Compound & Symmetry & Case & Method & Remark & Result \\
\hline
KBrI$_6$ & R-3m & - & DD-RSH-CAM & - & photon energy at which the absorption coefficient reaches 10 μm⁻¹ 2.750 eV; 589 nm reflectivity 21.22 %; index of refraction at 589 nm 2.708; index of refraction at 193 nm 1.647; k (193 nm) 0.135 \\
CaMnZnF$_6$ & P312 & - & MACE-MPA-0 (machine-learned potential) & - & average volume per atom 14.3 Å³ per atom \\
UNiGa$_5$ & P4/mmm & - & DFT (LDA) & not the ground state & density of electronic states g(E) within roughly 0.2 eV on either side of the Fermi level 1.023 states/eV per atom; spin polarization near the Fermi level 12.93 %; largest single-site spin moment (m$_{max}$) 0.188 μB \\
CH$_8$N$_4$O$_4$Te & P-1 & -1% biaxial strain in the (100) plane & SevenNet-0+D3(BJ) (machine-learned potential) & - & average volume per atom 9.4 Å³ per atom \\